Calculated properties

Formula  Symmetry  System  Method  Average nearest-neighbor outward relaxation at the defect site [Å]  Greatest distance moved by any host atom [Å]
CsAgBr₂Cl  I4/mmm, No. 139  neutral missing Ag atom (next to 4 Br and 2 Cl), 30-atom cell  PBEsol  0.184  0.509
LiLa₄Ti₃O₁₂  P1̄, No. 2  neutral La-on-Ti antisite defect (site 2 of 3), 40-atom cell  r2SCAN  0.297  0.352
ZrVRh₆  P4/mmm, No. 123  neutral Zr-on-vanadium antisite defect, 32-atom cell  r2SCAN  0.070  0.071
Mg2CdZn5O8  P3m1  neutral Zn vacancy (site 2 of 5), 64-atom cell  r2SCAN  0.182  0.193
ordered GaP₀.₈₇₅As₀.₁₂₅  Fmm2, No. 42  neutral As-on-Ga antisite defect (site 4 of 4), 32-atom cell  r2SCAN  0.141  0.184
SrPdAuGa₂  Cmme, No. 67  neutral Au-on-Ga antisite defect (4-fold site), 30-atom cell  r2SCAN  0.153  0.156
ordered RuGe₀.₁₂₅Si₀.₈₇₅  P4/mmm, No. 123  neutral missing Si atom (site 1 of 5), 32-atom cell  r2SCAN  0.027  0.125
MgZn₃Si₂O₈  Imm2, No. 44  neutral missing O atom (next to 1 Mg, 1 Si and 2 Zn), 28-atom cell  r2SCAN  -0.131  0.269
Sr₂CaPd₃Sb₄  P4̄m2, No. 115  neutral missing Sr atom, 30-atom cell  r2SCAN  0.072  0.850
SrMg4La5  P4/mmm  neutral Mg-on-La antisite (13-fold site), 40-atom cell  r2SCAN  -0.104  0.272
Ca2Cu3ZnGe4  P-4m2  neutral Cu vacancy (4-fold site), 30-atom cell  r2SCAN  0.023  0.060
La₂IrAu₃Ga₄  P4̄m2, No. 115  neutral Au-on-Ga antisite defect (site 2 of 3), 30-atom cell  r2SCAN  0.139  0.158
ordered Ta₀.₇₅Nb₀.₂₅  P4/mmm, No. 123  neutral missing Ta atom (next to 4 Nb and 4 Ta), 32-atom cell  r2SCAN  -0.169  0.188
WMo₃S₄Te₄  P6̄m2, No. 187  neutral missing S atom (next to 3 W), 48-atom cell  r2SCAN+rVV10  -0.014  0.067
SnGeSb4Te8  Pm  neutral Te-on-Sb antisite (site 2 of 4), 28-atom cell  r2SCAN+D3(BJ)  0.058  0.175
Sc3In3Ga2N8  C2/m  neutral In vacancy (site 2 of 2), 48-atom cell  r2SCAN  0.077  0.392
Zr2Ta2WC5  C2/m  neutral Zr vacancy, 30-atom cell  r2SCAN  0.046  0.159
MoSi₂O₆  C2/c, No. 15  neutral Si-on-Mo antisite defect, 36-atom cell  PBEsol  -0.202  0.348
La₅Ag₂Zn  I4/mcm, No. 140  neutral La-on-Ag antisite defect, 32-atom cell  r2SCAN  0.085  0.286
Pt12Pd3Ga  P4/mmm  neutral Pd-on-Pt antisite (site 3 of 5), 32-atom cell  r2SCAN  0.001  0.015
Y4Se3S  Pm-3m  neutral S-on-Se antisite, 32-atom cell  r2SCAN  -0.124  0.134
IrGe₂  C2/m, No. 12  neutral Ir-on-Ge antisite defect (5-fold site), 36-atom cell  r2SCAN  0.036  0.166
Pd₅Ag₂Bi  C2/m, No. 12  neutral Ag-on-Pd antisite defect (next to 4 Ag, 2 Bi and 6 Pd), 32-atom cell  r2SCAN  0.013  0.079
NiAl  I4₁/amd, No. 141  neutral missing Al atom, 36-atom cell  r2SCAN  -0.042  0.248